- amorphous In-Zn oxide (In:Zn = 1:1), O atom (bonded to 2 In and 1 Zn; 3.12 Å from the defect) at an O vacancy with one H 3.4 Å away (charge -1; as H on metal; the missing O was bonded to 3 In and 1 Zn; the metals nearest to the vacant site are Zn at 1.6 Å, In at 1.9 Å, In at 1.9 Å, In at 2.8 Å and In at 3.4 Å): HSE06 on r2SCAN geometries (remark: such values missed their lab check; a learned potential made the glass; it may ionize in a larger cell; metals trap two of the electrons, and in HSE06 such forms are almost never as stable as charge +1) NQCC C_Q for ¹⁷O -6.46 MHz
- unsupported orthorhombic TiO2(001) film (α-PbO2 type, Pbcn, 6 cation layers), hkl for a 4.5 × 5.5 × 4.9 Å cell, 2×1 in-plane cell, +3 H2O per face per 50 Å²: r2SCAN+rVV10 (remark: not checked against measurements; these methods wrongly put other TiO2 phases below rutile) excess energy over bulk rutile (space group P42/mnm) and isolated H2O at 0 K 10.9 meV per cation, energy of the bulk counterpart above bulk rutile (P42/mnm) -26.6 meV per cation
- amorphous SiO2 (OH/Si = 1/6, modeled as Si36O75H6), reaction Si-OH + CH3OH → Si-OCH3 + H2O of one molecule with one Si-OH bond, for a representative 1.61 Å bond between the Si under attack (bound to 4 O) and the leaving-group O (bound to 1 H and 1 Si, bond angle 123°): PBE0-D3(BJ) on r2SCAN+rVV10 geometries (remark: not checked against measurements; the glass is a bond-switching model; other bonds change too) energy of the unreacted molecule adjacent to the bond vs. the isolated molecule and guest-free glass -0.63 eV
- a parallel bilayer of Bi2Te3 in AbCaB AbCaB stacking, sites lettered from the bottom, anions in capitals: rev-vdW-DF2 (remark: not checked against measurements) VBM energy with the top-side vacuum level set to zero -5.294 eV, E_CBM − E_vac (top side) -4.604 eV